crystal  space group  case  theory  remark  result
alpha-alumina  No. 167  substitutional Br impurity at the O site, overall spin moment 0 μB when the defect charge is +1, 1 μB when it is 0  HISS  one charge is never the lowest (negative U); this method missed its lab check  (+/0) thermodynamic transition level above the valence band edge 8.78 eV; (+/0) thermodynamic transition level below the conduction band edge 0.66 eV
amorphous InGaZnO4 of low density (4.75 g/cm³)  -  Ga atom (bonded to 4 O; 3.63 Å from the defect) at interstitial H (charge +1; as a hydroxyl; nearest metals In at 2.5 Å, In at 2.5 Å, Zn at 2.6 Å, In at 2.7 Å and In at 2.7 Å)  LAK on r2SCAN geometries  such values missed their lab check; a learned potential made the glass  ⁷¹Ga C_Q 21.3 MHz
IrSi (iridium monosilicide)  No. 62  unsupported 1.11-nm-thick nanosheet with (100) faces, made, atomic layers: 12, termination: Si on Ir (both faces), unrelaxed first interlayer spacing: 1.00 Å, temperature: 300 K, current direction: [010]  RPBE on rescaled r2SCAN geometries  not checked against measurements  conductance per unit width in the ballistic limit 8.58 G₀/nm; conductance per unit cross-section in the ballistic limit 0.593 ×10¹⁵ S/m²; conductance per unit cross section relative to bulk in the ballistic limit 0.878; (σ/τ)/(σ/τ)_bulk at equal constant τ 0.637
Ru at the Σ11 (113)[1-10] symmetric tilt grain boundary in fcc Cu  -  replacing Cu, 1.18 solute atoms per nm²  r2SCAN  the solute's site lies off the boundary plane  shortest Ru-Cu contact 2.56 Å; Bader charge on the ruthenium solute -0.22 e; solute-induced expansion normal to the boundary (relative to the clean boundary) 0.01 Å
bare Ge(111), with adatoms and rest atoms (2×2)  -  surface Ge atom (bonded to 4 Ge; 2.0 Å below the surface's top heavy atom; one of 9 alike)  r2SCAN+rVV10  the real surface's full reconstruction is left out  shortest Ge–Ge bond length 2.48 Å; maximum bond distance r_max(Ge–Ge) 2.51 Å
bare Ru(0001) surface  -  C atom (in C9H15Pt; bonded to 2 H and C, and to Ru of the surface) of the adsorbed product of the step Pt(MeCp)Me3 → C9H15Pt* + H* (Pt(MeCp)Me3 dissociates at a C-H bond of the ring's methyl), θ = 0.99 nm⁻²  RPBE ΔSCF on r2SCAN+rVV10 geometries  its lab check passed, but had no case like this; the product may have lower forms  C 1s core-level binding energy (CLBE, Fermi-level reference, aligned to one measured peak) 283.73 eV
amorphous In-Ga-O with In:Ga = 3:1  -  O atom (of those within 4 Å) whose 1s level changes most at interstitial H (charge -1)  r2SCAN  such values missed their lab check; a learned potential made the glass; some sites aren't minima in HSE06; some sites include a lasting rearrangement of the glass; most sites probably have a lower form  size of the quadrupole coupling C_Q of ¹⁷O (mean over the 4 sites where it's bonded to 4 In) 2.70 MHz
free-standing (-101) slab of monoclinic (P21/c) HfO2 with 8 cation layers  -  pristine surfaces, ε_biaxial = +1.5%  HSE06 on r2SCAN+rVV10 geometries  this method missed its lab check; the k-mesh can miss a band edge  mean bulk-based ionization potential (IP) of the top and bottom surfaces 7.30 eV
amorphous SiO2 film surface with an areal OH density of 4.1/nm²  -  reaction O-H* + SiH3Me → O-SiH2Me* + H2 (SiH3Me = methylsilane), simulation cell cross-section 1.45 nm²  optB88-vdW//r2SCAN+rVV10  not checked against measurements; one patch of a glass that a learned potential made; the slab has a lower form  reaction energy to the adsorbed products, relative to the separated reactants -1.34 eV; reaction energy from the separated reactants to the separated products -1.28 eV; energy of desorption of the volatile product 0.07 eV
Cl_O in amorphous In-Ga-Zn-O (In:Ga:Zn = 3:1:1)  -  at an O position whose bonds to In were 2.10, 2.18, 2.23 and 2.40 Å long before the defect was created  HSE06 (relaxed in HSE06)  a learned potential made the glass; not checked against measurements; one site in one model  energy of the oxygen vacancy filling reaction with half a molecule of Cl2 (defect charge 0 unfilled and +1 filled, Fermi level at the conduction band minimum, negative if favoured) -2.52 eV; energy of the oxygen vacancy filling reaction with half a molecule of Cl2 (defect charge +2 unfilled and +1 filled, Fermi level at the conduction band minimum, negative if favoured) -2.15 eV
Al(N(CH3)2)2(iPr-amd) adsorbed on Al-terminated θ-CuAl2(001)  -  iPr-amd: N,N'-diisopropylacetamidinate  detailed balance with unit sticking on rev-vdW-DF2  this method missed its lab check on binding energies  log10(kd/s⁻¹) for desorption at 200 °C -0.1; log10(kd/s⁻¹) for desorption at 300 °C 3.8; log10(kd/s⁻¹) for desorption at 400 °C 6.5
amorphous In-Ga-Zn-O (In:Ga:Zn = 2:1:1)  -  O atom (bonded to 3 In; 2.65 Å from the defect) at interstitial H (charge -1; as a hydroxyl; nearest metals Ga at 2.3 Å, Zn at 2.5 Å, In at 2.7 Å, In at 2.8 Å and Zn at 2.8 Å)  r2SCAN  such values missed their lab check; a learned potential made the glass; it may ionize in a larger cell; metals trap two of the electrons, and in HSE06 such forms are almost never as stable as charge +1; includes a lasting rearrangement of the glass  ¹⁷O quadrupolar coupling constant C_Q 4.57 MHz; EFG tensor asymmetry 0.20
HfN (hafnium nitride)  No. 225  under uniaxial tension along [100], all other stress components relaxed  r2SCAN  -  energy relative to the unstrained structure at 1% tensile strain 2.1 meV atom⁻¹; energy relative to the unstrained structure at 2.5% tensile strain 12.3 meV atom⁻¹; energy relative to the unstrained structure at 5% tensile strain 43.8 meV atom⁻¹; energy relative to the unstrained structure at 7.5% tensile strain 89.2 meV atom⁻¹
2×1-reconstructed Si(100) with both atoms of each dimer terminated by one H apiece  -  reaction RuO4 → RuO3* + O* (with further changes of bonds, opening one of the surface's Si-Si bonds, with one of its O inserted into a bond of the surface), A = 1.18 nm², P = 10 Pa  transition-state theory on optB88-vdW//r2SCAN+rVV10  r2SCAN+rVV10 missed its lab check on sticking probabilities; a higher saddle may lie on the way; a lower, reacted state exists; a spin crossing wasn't calculated; a structure isn't fully relaxed; an unconfirmed saddle; other bonds change too; the path was followed in a higher electronic state; with estimated vibrations  log10 kr (reverse reaction, kr in s⁻¹) at 250 °C 11.1; base-10 logarithm of the reactive sticking coefficient, 250 °C 0.0
SiHN(C(CH3)(NCH3))(CH3)/Si-terminated CoSi2(111)  -  -  optB88-vdW//rev-vdW-DF2  the same calculation in rev-vdW-DF2 missed its lab check  ΔE_form (ref. CH4(g), NH3(g), SiH4(g), H2(g)) 2.28 eV
amorphous In-Ga-Zn oxide (In:Ga:Zn = 1:1:4)  -  O atom (bonded to 1 Ga and 2 Zn; 3.15 Å from the defect) at an O vacancy holding one H (charge -1; as H on metal; the missing O was bonded to 1 In and 3 Zn; nearest metals Ga at 1.5 Å, In at 1.8 Å, Zn at 2.5 Å, Zn at 2.6 Å and Zn at 3.3 Å)  r2SCAN  such values missed their lab check; a learned potential made the glass; metals trap two of the electrons, and in HSE06 such forms are almost never as stable as charge +1  ¹⁷O quadrupolar coupling constant C_Q 4.90 MHz; EFG tensor asymmetry 0.73